First-principles data

compound & symmetry & case & method & remark & result \\
\hline
In$_2$Ga$_2$SeTe$_3$ & No. 42 & +2.4% biaxial (001) strain at constant perpendicular cell length & PET-OMAD-S (machine-learned potential) & - & strain energy 6.650 meV atom⁻¹; average in-plane stress (σ$_{xx}$ + σ$_{yy}$)/2 (tensile > 0) 1.499 GPa \\
InTe (indium(II) telluride) & - & sheet, -2% in-plane biaxial strain & DFT-PBE & - & strain energy 6.141 meV atom⁻¹; average in-plane stress (tensile positive) -1.146 N/m \\
WO$_3$ (tungstia) & No. 129 & +0.75% equibiaxial strain in (001) & PET-OMat-S (machine-learned potential) & doubtful & strain energy 2.872 meV atom⁻¹; average in-plane stress (σ$_{xx}$ + σ$_{yy}$)/2 (tensile > 0) 4.448 GPa \\
WMoO6 & P4mm & +2% biaxial strain in the (001) plane & MACE-MPA-0 (machine-learned potential) & - & strain energy 13.85 meV atom⁻¹; average in-plane stress (σ$_{xx}$ + σ$_{yy}$)/2 (tensile > 0) 7.609 GPa \\